First-principles data

Y3Pt (space group Pnma)
functional: r²SCAN
mean Bader charge (Y): 1.02 e
mean Bader charge (Pt): -3.06 e

Rb2GeSb2 (space group Ibam)
functional: r²SCAN+rVV10
mean Bader charge (Rb): 0.76 e
mean Bader charge (Ge): -0.07 e
mean Bader charge (Sb): -0.72 e

Ba3Pt2Zn2 (space group Immm)
functional: r²SCAN
mean Bader charge (Ba): 1.17 e
mean Bader charge (Pt): -1.55 e
mean Bader charge (Zn): -0.21 e

CuPaSn2S5 (space group Cmc2_1)
functional: r²SCAN+rVV10
mean Bader charge (Cu): 0.52 e
mean Bader charge (Pa): 2.27 e
mean Bader charge (Sn): 1.07 e
mean Bader charge (S): -0.99 e